Computed values

According to r2SCAN meta-GGA, ordered Ta0.5Nb0.5B [Amm2, No. 38] has a DOS within ~0.4 eV of EF of 0.202 states/eV per atom.
At the GGA-PBEsol level, nickel on the lithium site in LiBC5 [Amm2, No. 38] (Ni doping level: 16.7%) shows a DOS within ~0.4 eV of EF of 0.082 states/eV per atom, a DOS spin polarization near EF of -26.63 %, a total spin moment per cell of 0.564 μ_B and a maximum site-projected spin moment of 0.415 μ_B.
According to GGA-PBEsol, As substituting for S (site 3 of 3) in WNbS3Te [P3m1] (16.7% As) (remark: doubtful) has a DOS within ~0.4 eV of EF of 0.654 states/eV per atom.
At the GGA-PBEsol level, a neutral magnesium-site vacancy (next to 12 Cu, 2 Mg and 2 Pd) in Mg3PdCu8 [P-4m2, No. 115] (24-atom supercell) shows a DOS within ~0.4 eV of EF of 0.348 states/eV per atom.
At the optB88-vdW level, a neutral Cu interstitial in Ga3AsSb2 [P3m1] (24-atom cell) shows a DOS within ~0.4 eV of EF of 0.120 states/eV per atom.
At the LAK level, carbon on the nitrogen site in ordered Hf0.5Ti0.5N [P-3m1, No. 164] (C doping level: 25%) shows a DOS within ~0.4 eV of EF of 0.268 states/eV per atom.
At the GFN1-xTB (tight binding) level, boron on the germanium site (site 5 of 6) in ordered Ge1.5Si1.5C [Pmm2, No. 25] (B doping level: 8.33%) shows a DOS within ~0.4 eV of EF of 0.132 states/eV per atom.
According to r2SCAN meta-GGA, platinum on the palladium site in SrPd2As2 [P2/m, No. 10] (1 in every 12 substituted) has a DOS within ~0.4 eV of EF of 0.354 states/eV per atom.
At the GGA-PBE level, Pt3NiSi4 [Cmc2_1, No. 36] shows a DOS within ~0.4 eV of EF of 0.259 states/eV per atom.
At the r2SCAN+D4 level, Ba3N [P-31m] shows a DOS within ~0.4 eV of EF of 0.767 states/eV per atom.
At the GGA-PBE level, a neutral tin-site vacancy (site 2 of 2) in Ag3Cu3Sn2 [Pmm2, No. 25] (biaxially strained by -0.75% in the (100) plane (ordered-cell indices), supercell of 32 atoms) shows a DOS within ~0.4 eV of EF of 0.274 states/eV per atom.
At the GGA-PBE level, phosphorus on the carbon site in CSi7 [P-4m2, No. 115] (1 in every 4 substituted) shows a DOS within ~0.4 eV of EF of 0.107 states/eV per atom.